Computed values

AuNb2Ta8 in C2/m, monoclinic by DFT (r2SCAN) => width of the photon-energy range with hyperbolic dispersion 0.00 eV, average imaginary part of the interband relative permittivity (800–2500 nm) 59
ordered In3.5Ga1.5Sn in P2/m, monoclinic by DFT (r2SCAN) => width of the photon-energy range with hyperbolic dispersion 0.00 eV, average imaginary part of the interband relative permittivity (800–2500 nm) 84
Zr5Sc in P-62m, hexagonal by DFT (r2SCAN) => width of the photon-energy range with hyperbolic dispersion 0.00 eV, average imaginary part of the interband relative permittivity (800–2500 nm) 47
IrSr2Si in R3m, rhombohedral by r2SCAN+rVV10 => width of the photon-energy range with hyperbolic dispersion 0.18 eV, average imaginary part of the interband relative permittivity (800–2500 nm) 13
SnCuLu in P63/mmc, hexagonal by DFT (r2SCAN) => width of the photon-energy range with hyperbolic dispersion 0.23 eV, average imaginary part of the interband relative permittivity (800–2500 nm) 31
In4AuSr5 in P4/mmm, tetragonal by DFT (r2SCAN) => width of the photon-energy range with hyperbolic dispersion 0.00 eV, average imaginary part of the interband relative permittivity (800–2500 nm) 22
FeMnLaC2 in I-4m2, tetragonal by DFT (r2SCAN) => width of the photon-energy range with hyperbolic dispersion 0.00 eV, average imaginary part of the interband relative permittivity (800–2500 nm) 29
SrIrGe in P63/mmc by DFT (r2SCAN) => width of the photon-energy range with hyperbolic dispersion 0.20 eV, average imaginary part of the interband relative permittivity (800–2500 nm) 10
Ga2Cu3Pt3 in Pmmm, orthorhombic by DFT (r2SCAN) => width of the photon-energy range with hyperbolic dispersion 0.00 eV, average imaginary part of the interband relative permittivity (800–2500 nm) 46
Cu3Ba in Pmmn, orthorhombic by DFT (r2SCAN) => width of the photon-energy range with hyperbolic dispersion 0.00 eV, average imaginary part of the interband relative permittivity (800–2500 nm) 34
Al4Ga3MgLa2 in P-4m2, tetragonal by DFT (r2SCAN) => width of the photon-energy range with hyperbolic dispersion 0.00 eV, average imaginary part of the interband relative permittivity (800–2500 nm) 41
Rh3SrB2 in P6/mmm, hexagonal by DFT (r2SCAN) => width of the photon-energy range with hyperbolic dispersion 0.00 eV, average imaginary part of the interband relative permittivity (800–2500 nm) 23
Ba4ZnGa in P4/mmm by r2SCAN+rVV10 => width of the photon-energy range with hyperbolic dispersion 0.00 eV, average imaginary part of the interband relative permittivity (800–2500 nm) 26
AuPd in P2/m, monoclinic by DFT (r2SCAN) => width of the photon-energy range with hyperbolic dispersion 0.00 eV, average imaginary part of the interband relative permittivity (800–2500 nm) 32
Ni3Yb2B6 in Cmmm, orthorhombic by DFT (r2SCAN) => width of the photon-energy range with hyperbolic dispersion 0.00 eV, average imaginary part of the interband relative permittivity (800–2500 nm) 44
Nb4TaTi3 in Immm, orthorhombic by DFT (r2SCAN) => width of the photon-energy range with hyperbolic dispersion 0.00 eV, average imaginary part of the interband relative permittivity (800–2500 nm) 47
V4Si2CN in P-3m1, trigonal by DFT (r2SCAN) => width of the photon-energy range with hyperbolic dispersion 0.00 eV, average imaginary part of the interband relative permittivity (800–2500 nm) 43
Hf2ScCaN4 in Imma, orthorhombic by DFT (r2SCAN) => width of the photon-energy range with hyperbolic dispersion 0.00 eV, average imaginary part of the interband relative permittivity (800–2500 nm) 0.73
In3AuLa4 in P4/mmm, tetragonal by DFT (r2SCAN) => width of the photon-energy range with hyperbolic dispersion 0.00 eV, average imaginary part of the interband relative permittivity (800–2500 nm) 36
Zn4Cu8Y in I4/mmm, tetragonal by DFT (r2SCAN) => width of the photon-energy range with hyperbolic dispersion 0.00 eV, average imaginary part of the interband relative permittivity (800–2500 nm) 56
Al2Y4O in I4/mmm, tetragonal by DFT (r2SCAN) => width of the photon-energy range with hyperbolic dispersion 0.00 eV, average imaginary part of the interband relative permittivity (800–2500 nm) 33
ZnCu3Sr2 in Fmmm, orthorhombic by DFT (r2SCAN) => width of the photon-energy range with hyperbolic dispersion 0.00 eV, average imaginary part of the interband relative permittivity (800–2500 nm) 20
SnGa2Y2 in Cmmm, orthorhombic by DFT (r2SCAN) => width of the photon-energy range with hyperbolic dispersion 0.00 eV, average imaginary part of the interband relative permittivity (800–2500 nm) 34
Zn7Mg6 in R-3m, rhombohedral by DFT (r2SCAN) => width of the photon-energy range with hyperbolic dispersion 0.00 eV, average imaginary part of the interband relative permittivity (800–2500 nm) 84
Hf in R-3m, rhombohedral by DFT (r2SCAN) => width of the photon-energy range with hyperbolic dispersion 0.00 eV, average imaginary part of the interband relative permittivity (800–2500 nm) 35
Au2Cu2Ge in C2/m, monoclinic by DFT (r2SCAN) => width of the photon-energy range with hyperbolic dispersion 0.00 eV, average imaginary part of the interband relative permittivity (800–2500 nm) 34
AlPdNb2 in P4/mmm, tetragonal by DFT (r2SCAN) => width of the photon-energy range with hyperbolic dispersion 0.00 eV, average imaginary part of the interband relative permittivity (800–2500 nm) 50
Ga9Hf2Mg in P4/mmm, tetragonal by DFT (r2SCAN) => width of the photon-energy range with hyperbolic dispersion 0.00 eV, average imaginary part of the interband relative permittivity (800–2500 nm) 59
Rh2Mg3Ca2 in C2/m, monoclinic by DFT (r2SCAN) => width of the photon-energy range with hyperbolic dispersion 0.00 eV, average imaginary part of the interband relative permittivity (800–2500 nm) 33
AuNi2La in Pmma, orthorhombic by DFT (r2SCAN) => width of the photon-energy range with hyperbolic dispersion 0.00 eV, average imaginary part of the interband relative permittivity (800–2500 nm) 40
GaZn2Ni2 in C2/m, monoclinic by DFT (r2SCAN) => width of the photon-energy range with hyperbolic dispersion 0.00 eV, average imaginary part of the interband relative permittivity (800–2500 nm) 20
MgRuGa5 in P4/mmm by DFT (r2SCAN) => width of the photon-energy range with hyperbolic dispersion 0.00 eV, average imaginary part of the interband relative permittivity (800–2500 nm) 40